Computed values

The reaction H* + H* → H2(g) (recombinative desorption) at two bonded surface atoms (Ga-H and As-H) on otherwise unpassivated Al0.5Ga0.5As(110) surface (1.36 nm² simulation cell) was studied in transition-state theory on HSE06-D3(BJ)//r2SCAN+rVV10 (remark: r2SCAN+rVV10 missed its lab check on barriers; a higher saddle may lie on the way; one random arrangement of the alloy), where its log₁₀ of the first-order rate constant for barrier crossing at 400 °C, in s⁻¹ equals 2.8, its log₁₀ of the first-order rate constant for barrier crossing at 550 °C, in s⁻¹ equals 4.7 and its log₁₀ of the first-order rate constant for barrier crossing at 700 °C, in s⁻¹ equals 6.0. Within rev-vdW-DF2, O2 adsorbed on Si-terminated NbSi2(10-12) (remark: this method missed its lab check; some starts fell apart, so it may be short-lived) is found to have an adsorption energy ΔE_ads (exothermic negative) of -2.63 eV and a ΔE_form (ref. H2O(g) and H2(g)) of 2.22 eV.